First-principles data

crystal	case	theory	remark	activation energy for molecular desorption from the Arrhenius equation at 250 °C [eV]	log10 k$_{des}$ (k$_{des}$ in s⁻¹) for desorption of the intact molecule at 150 °C	log10 k$_{des}$ (k$_{des}$ in s⁻¹) for desorption of the intact molecule at 250 °C	log10 k$_{des}$ (k$_{des}$ in s⁻¹) for desorption of the intact molecule at 350 °C	log10 k$_{des}$ (k$_{des}$ in s⁻¹) for desorption of the intact molecule at 450 °C
amorphous SiO$_{2}$ surface with an OH density of 4.1 nm⁻²	ZrCl4 adsorbed, 1.45 nm² cell	transition-state theory on HSE06-D3(BJ)//r²SCAN+rVV10	not checked against measurements; one patch of a glass that a learned potential made; the slab has a lower form	1.24	2.5	5.4	7.3	8.7